Calculated properties

Formula, Space group, Functional, Result
NaLaSiS4, P21, r2SCAN, mean atomic volume 24.2 Å^3/atom
TiRu3O8, Immm, r2SCAN, magnetic moment 0.00 μB/atom